Simulation summary

At the DFT (r2SCAN) level, BeCdO2 in I-42d (at 1.5 GPa) shows a lowest optical phonon at the zone centre (negative if imaginary) of 124.9 cm⁻¹, a mean lattice thermal conductivity at 300 K of 8.944 W/(m K), a lattice thermal conductivity across the c axis at 300 K of 9.238 W/(m K), a lattice thermal conductivity along the c axis at 300 K of 8.354 W/(m K) and a mean lattice thermal conductivity at 300 K with a single isotope of each element of 9.159 W/(m K).
According to hybrid DFT (HSE06), Mn3CdTe4 in P-43m (remark: not the ground state) has a highest zone-centre vibration of the computed cell of 185.6 cm⁻¹, a largest spin moment on one atom of 4.693 μB and an energy of mixing from CdTe and MnTe in the F-43m structure of -4.489 meV/atom.